First-principles data

Q: What does GGA-PBEsol give for tetragonal Zn2GaPN4 in I-4?
A: The second-order elastic constant C13 is 156.5 GPa, the second-order elastic constant C33 is 276.5 GPa, the second-order elastic constant C44 is 147.2 GPa, the polycrystalline Poisson's ratio ν (Hill average) is 0.273, the longitudinal wave speed c_L in a polycrystal is 7.694 km s⁻¹ and the speed of sound (shear waves, polycrystal) is 4.300 km s⁻¹.

Q: What does MS1 give for AgSbS2 in P2/c (remark: doubtful: it includes the strain energy of another functional's geometry)?
A: The E_f is -0.1 eV/atom.
Experiment gives AgSbS2 (phase not stated) a formation enthalpy of -0.267 eV/atom (298 K, EMF).

Q: What does BEEF-vdW give for neutral N on the S site (NS) in hexagonal Sc4SnN2S in P-6m2 (32-atom simulation cell, with respect to the elemental phases) (remark: doubtful: it includes the strain energy of another functional's geometry)?
A: The E_form is 1.4 eV.

Q: What does BLYP give for rhombohedral hafnium tungsten titanium carbide (Hf2WTiC4) in R3m?
A: The N(E) within ~0.4 eV of E_F is 0.262 states/eV per atom.

Task: estimate the LAK result for cubic V-Ir compound VIr3 in Pm-3m.
Answer: N(E) within ~0.4 eV of E_F 0.573 states/eV per atom

Task: estimate the r²SCAN result for the (10-10) surface of SnGe in P63mc (3.7 Å film, hydrogen-capped).
Answer: ionization energy 5.0 eV

Task: estimate the r2SCAN+D3(BJ)+SOC result for the (110) face of orthorhombic Sr-Ca-Au-Al compound SrCaAuAl in Amm2 (t_film = 7.8 Å) (remark: doubtful: it includes the strain energy of another functional's geometry).
Answer: surface energy 0.8 J m-2

Task: estimate the r2SCAN+SOC result for β-Na2ThF6 (remark: doubtful: it includes the strain energy of another functional's geometry).
Answer: E_f -3.8 eV/atom

Q: What does vdW-DF2 give for neutral Hf on the Zr site (HfZr) (site 3 of 3) in tetragonal hafnium zirconium niobium nitride (HfZr3NbN5) in I4mm (supercell size: 50 atoms) (remark: doubtful: the cells may differ in a second way, such as a distortion that only some of them made, so their differences needn't come from the stated change)?
A: The N(E) within ~0.4 eV of E_F is 0.310 states/eV per atom.

Task: estimate the GGA-PBEsol result for the (001) face of tetragonal Zr-Ir-Sn compound ZrIr4Sn6 in I-42m (t_film = 14.4 Å).
Answer: electron work function 4.6 eV

Task: estimate the r²SCAN result for tetragonal Mn-Au-Ag compound MnAu2Ag in I-4m2.
Answer: unit-cell edge length a 4.027 Å and length of lattice vector c 8.335 Å

Q: What does rev-vdW-DF2 give for trigonal Sc-Ti-Ir compound ScTiIr in P31m?
A: The N(E) within ~0.4 eV of E_F is 1.066 states/eV per atom.

Task: estimate the MACE-MPA-0+D3(BJ) (machine-learned potential) result for HfZrTi2S8 in C2/m.
Answer: E_f -1.5 eV/atom

Q: What does HSE give for a neutral Hf monovacancy (VHf) in rhombohedral hafnium zirconium molybdenum carbide (HfZr2MoC4) in R3m (supercell size: 32 atoms)?
A: The N(E) within ~0.4 eV of E_F is 0.290 states/eV per atom.

Task: estimate the HSE result for orthorhombic Ca-Mn-Al compound CaMn4Al8 in Immm (remark: not the ground state; doubtful).
Answer: N(E) within ~0.4 eV of E_F 0.369 states/eV per atom

Task: estimate the r²SCAN result for a neutral Sn monovacancy (VSn) in hexagonal zirconium tin silicide (Zr5Sn3Si) in P6_3/mcm (36-atom simulation cell, with respect to the elemental phases).
Answer: E_form 3.9 eV

Task: estimate the r2SCAN+rVV10 result for the (110) surface of MgNbZn2 in P4/mmm (8.3 Å film).
Answer: electron work function 4.1 eV

Task: estimate the HSE result for a neutral Zr vacancy in ZrTiN in C2/m (36-atom cell, from the pure elements) (remark: doubtful: it includes the strain energy of another functional's geometry).
Answer: E_form 3.8 eV

Task: estimate the r2SCAN+rVV10 result for a Mn-on-Mo substitution (MnMo) (next to 4 Mo and 4 Nb) in orthorhombic Ta-Nb-Mo compound TaNb2Mo3 in Cmmm (site fraction 1/12).
Answer: substitution energy 0.8 eV

Task: estimate the r²SCAN result for Pb2BiI in R-3m.
Answer: average volume per atom 38 Å3/atom

Q: What does r²SCAN give for a Mn-on-Si substitution (MnSi) in triclinic Ge7Si in P1 (site fraction 1/4)?
A: The unit-cell edge length a is 4.015 Å, the unit-cell parameter b is 6.918 Å, the length of lattice vector c is 6.919 Å, the ⟨d_NN⟩ (dopant site, 4-fold coordination) is 2.458 Å and the volume change per atom is 0.734 %.

Q: What does r²SCAN give for the (001) face of rock salt thorium mononitride (t_film = 12.8 Å)?
A: The electron work function is 1.9 eV.
When ThN (Fm-3m) is measured, the work function is 3.1 eV.

Q: What does GGA-PBEsol give for monoclinic scandium gallium aluminum nitride (ScGaAl8N10) in C2/m?
A: The calculated bandgap is 3.1 eV.

Task: estimate the GGA-PBEsol result for the (111) face of cubic Pu3Ga (t_film = 7.7 Å) (remark: not the ground state).
Answer: average nearest-neighbor distance 3.075 Å, slab thickness d between the centres of the outermost atoms 5.135 Å and closest atom–atom distance 3.053 Å